Simulation summary

Compound	Symmetry	Method	Average DOS within approximately ±0.4 eV of the Fermi level [states/eV per atom]
MoW3Te8	Cc	optB88-vdW	0.269